Calculated properties

At the HSE06 ΔSCF on r²SCAN+rVV10 geometries level, a surface Hf atom (bonded to 5 O, and to C of the adsorbate; 0.8 Å below the adsorbate-free surface's top heavy atom) beside intact adsorbed AlMe3 on bare m-HfO$_2$(001) surface (coverage 0.95 per nm²) (remark: its lab check passed, but had no case like this; the surface is metastable, as it has a lower form; its calibration, in a metal, may not carry over; at best metastable, as a reacted form is lower; less sure for a transition metal in a compound) shows a Hf 4f7/2 core ionization energy (relative to the vacuum level of the surface with no adsorbate, calibrated using one experimental peak) of 22.22 eV.